First-principles data

Crystal  Functional  Remark  Thermochemical reaction threshold ΔE(0 K) [eV]
gas-phase dissociative ionization e⁻ + SiMe(NHMe) → Si(NHMe)⁺ + CH3 + 2 e⁻  PBE0-D3(BJ)//ωB97X-D3(BJ)  not checked against measurements  9.78